Simulation summary

When AsB$_3$N$_2$ [R32, rhombohedral] is calculated with rVV10, the E$_f$ is -0.51 eV/atom.

We ran DFT (LDA) on GaNiRuV [I-4m2, tetragonal] (remark: doubtful: it includes the strain energy of another functional's geometry) and found that its E$_f$ is -0.34 eV/atom.